| compound | symmetry | system | functional | remark | result |
|---|---|---|---|---|---|
| arsenic (As) | - | substitutional selenium dopant in a sheet, +2% in-plane biaxial strain, 1 in 32 substituted | DFT-LDA | - | lattice constant a 3.792 Å; unit-cell parameter b 4.348 Å; thickness d from the bottommost to the topmost atom 2.559 Å; average bond length at the dopant site (3 nearest neighbors) 2.558 Å; relative change in area per atom 0.000 % |
| rutile VO2 | P42/mnm | (100) surface, 11.3 Å film | DFT-LDA | - | magnetic moment 0.2 μB/atom |
| ZrSnSe<sub>4</sub> | - | two-dimensional (2D) nanosheet | HSE06 hybrid DFT | doubtful: the step to a band edge, which was taken from another method's bands, may not hold here | theoretical band gap 0.0 eV |
| zinc-blende GaN | F-43m | O substituting for N, 1 in 16 | r²SCAN+D3(BJ) | doubtful: it includes the strain energy of another functional's geometry | substitution energy E<sub>sub</sub> -0.7 eV |
| LaAgO2 | R-3m | (11-20) surface, 7.6 Å film | PBE+D3 | - | ionization potential 4.2 eV |
| orthorhombic Pb<sub>3</sub>CdSn<sub>2</sub>Te<sub>3</sub>Se<sub>3</sub> | Amm2 | - | DFT-LDA | - | theoretical band gap 0.0 eV |
| L12 Pd3Sn | Pm-3m | (111) surface, 13.8 Å film | SCAN | doubtful: it includes the strain energy of another functional's geometry | specific surface energy 1.3 J m-2 |
| SnSi2 | C2/m | (100) surface, 12.3 Å film, hydrogen-capped | HSE06 hybrid DFT | - | theoretical smallest valence-to-conduction band gap at the same k-point 1.235 eV |
| hexagonal indium nitride (10-10) surface | - | film thickness 6.1 Å | DFT (PBEsol) | - | nearest-neighbor distance averaged over all atoms 2.069 Å; film thickness t from the outermost nuclear positions 4.147 Å; shortest interatomic contact 2.046 Å |
| rhombohedral PbHgS<sub>2</sub> (11-20) surface | R3m | film thickness 8.2 Å | HSE06@PBE | - | E<sub>vac</sub> − E<sub>CBM</sub> 3.6 eV |
| trigonal ordered Ga<sub>0.75</sub>Al<sub>0.25</sub>As (11-20) surface | P3m1 | film thickness 4.0 Å | PET-OMAD-S (machine-learned potential) | - | specific surface energy 0.6 J m-2 |
| tetragonal Fe<sub>5</sub>Rh<sub>4</sub>Co | P4/m | substitutional platinum impurity at the iron site (8-fold site), 20% Pt substitution | PW91 | - | total magnetization of the cell 17.21 μ_B; maximum local spin moment 2.975 μ_B |